Computed values

We ran DFT-PBEsol on the solute Pb on the (111) surface of Cu in Fm-3m (unreconstructed, with the A step (close-packed, with a square microfacet), on the vicinal (557) surface with terraces 12.4 Å wide, one Pb per 7.6 Å of step) (remark: the same calculation in r2SCAN+rVV10 missed its lab check; sensitive to the k-mesh) and found that its step-edge binding energy Eb (most favourable terrace site to most favourable step site, positive for attraction to the step) is 0.34 eV, its change in step line energy upon Pb segregation from the terrace to the step edge is -44 meV/Å, its log₁₀(θ_step/θ_terrace) for the most favorable step and terrace sites in the dilute Boltzmann limit at 25 °C is 5.7, its log₁₀(θ_step/θ_terrace) for the most favorable step and terrace sites in the dilute Boltzmann limit at 200 °C is 3.6 and its log₁₀(θ_step/θ_terrace) for the most favorable step and terrace sites in the dilute Boltzmann limit at 400 °C is 2.5.